Calculated properties

HSE06 run on magnesium mercury lead sulfide (MgHg₂Pb₂S₅) (Imm2) finished: frequency of the lowest Γ-point optical mode (negative values denote imaginary frequencies) = -44.73 cm-1
r²SCAN run on Mo2N (P-31m), on the lattice of V2N finished: frequency of the lowest Γ-point optical mode (negative values denote imaginary frequencies) = 145.6 cm-1
PBEsol run on MgZnHg₄Se₄Te₂ (Cm), pressurized to 2 GPa finished: frequency of the lowest Γ-point optical mode (negative values denote imaginary frequencies) = 18.34 cm-1
HSE06 run on BeHgGeS₄ (I-4), with the lattice vectors of BeHgGeSe₄ finished: frequency of the lowest Γ-point optical mode (negative values denote imaginary frequencies) = 45.08 cm-1
MACE-MPA-0 (machine-learned potential) run on scandium zirconium germanide (ScZr₃Ge₂) (P-4m2) finished: frequency of the lowest Γ-point optical mode (negative values denote imaginary frequencies) = 91.09 cm-1
r²SCAN run on K₂PbF₂Cl₂ (I4/mmm) finished: frequency of the lowest Γ-point optical mode (negative values denote imaginary frequencies) = -93.23 cm-1
PET-MAD-S 1.6 (machine-learned potential) run on TaV₂ Laves phase (Fd-3m), biaxially strained by +1.6% in the (111) plane finished: frequency of the lowest Γ-point optical mode (negative values denote imaginary frequencies) = 140.4 cm-1
r²SCAN run on HgPb3Se3Te (R3m), at 4 GPa finished: frequency of the lowest Γ-point optical mode (negative values denote imaginary frequencies) = 25.19 cm-1
r²SCAN run on cobalt cadmium germanide (Co₂Cd₂Ge) (P-3m1) finished: frequency of the lowest Γ-point optical mode (negative values denote imaginary frequencies) = 111.9 cm-1
r²SCAN run on gahnite (zinc aluminate), biaxially strained by -1% in the (110) plane finished: frequency of the lowest Γ-point optical mode (negative values denote imaginary frequencies) = 194.3 cm-1, mean high-frequency relative permittivity = 3.212, long-wavelength index of refraction (isotropic average) = 1.792; vs experiment: unstrained ZnAl2O4 (spinel, Fd-3m): refractive index = 1.805 (at 589 nm)
MACE-MPA-0 (machine-learned potential) run on Na₃SeO₄H (P-43m) finished: frequency of the lowest Γ-point optical mode (negative values denote imaginary frequencies) = 102.9 cm-1
r²SCAN run on intermetallic Ti₁₀CdIn (C2/m), uniaxial strain ε = -2% along [100] finished: frequency of the lowest Γ-point optical mode (negative values denote imaginary frequencies) = 78.51 cm-1
PBEsol run on CaMnRhP2 (I-4m2), -1% uniaxial strain along [100] finished: frequency of the lowest Γ-point optical mode (negative values denote imaginary frequencies) = 182.3 cm-1
PET-MAD-S 1.6 (machine-learned potential) run on La₂SbTe (R3m) finished: frequency of the lowest Γ-point optical mode (negative values denote imaginary frequencies) = 84.77 cm-1
r2SCAN+D3(BJ) run on K₂Na₂GeO₄ (C2/m) finished: frequency of the lowest Γ-point optical mode (negative values denote imaginary frequencies) = -165.1 cm-1, mean high-frequency relative permittivity = 3.394, long-wavelength index of refraction (isotropic average) = 1.842
HSE06 run on W2N (P63/mmc), +1.6% biaxial strain in the (0001) plane finished: frequency of the lowest Γ-point optical mode (negative values denote imaginary frequencies) = 27.16 cm-1